First-principles data

When kyawthuite (bismuth antimonate) is calculated with r2SCAN, the root-mean-square displacement of Bi along one axis at 0 K is 0.031 Å, the root-mean-square displacement of Sb along one axis at 0 K is 0.028 Å and the root-mean-square displacement of O along one axis at 0 K is 0.056 Å.
When YIrSn (space group Pnma) is calculated with r2SCAN, the high-frequency edge of the phonon DOS is 198 1/cm, the centroid of the phonon DOS is 125 1/cm, the Θ_D from the first moment of the phonon DOS is 240 K, the largest frequency gap in the phonon band structure is 0 1/cm, the vibrational zero-point energy is 23.2 meV atom⁻¹ and the specific heat at constant volume at 298 K is 0.181 J g⁻¹ K⁻¹.